rutile GeO$_{2}$, substitutional La on the Ge site | DFT-HSE06 (remark: a further charge may be stable; not checked against measurements) | highest stable charge 0.00 e | lowest stable charge -1 e
the reaction SiH4* → SiH3* + H* on Ni/Si-terminated NiSi(111) precovered with 0.6 iPr-dad per nm², 1.54 nm² cell, iPr-dad: 1,4-diisopropyl-1,4-diazabutadiene | harmonic transition-state theory on RPBE//rev-vdW-DF2 | log10 of the backward rate constant in s⁻¹ (300 °C, per site at unit coverages) -0.6 | log10 of the reaction probability per collision from the gas (300 °C, if the layer doesn't block it) -6.7
RuCl2(CO)3 adsorbed on Ru(0001) with an B precoverage of 23.9 nm⁻², slab cell with a surface area of 1.59 nm² | RPBE//rev-vdW-DF2 (remark: the same calculation in rev-vdW-DF2 missed its lab check on clean surfaces; an adsorbed state may be short-lived; the search may have missed a lower arrangement of the layer) | adsorption energy (negative if bound) -1.51 eV
ZrO$_{2}$ (polar orthorhombic, No. 29) doped with Zn and W on 6.25% and 6.25% of the cation sites respectively, fully relaxed at zero stress, one Zr$_{28}$Zn$_{2}$W$_{2}$O$_{64}$ special quasirandom structure, uniform switching path that exchanges the polar and spacer layers | DFT (LDA) (remark: not checked against measurements) | energy of the reversed state relative to the start, with the dopants left in place 7.9 meV per formula unit | spontaneous polarization (half the charge switched along c) 55.6 μC/cm²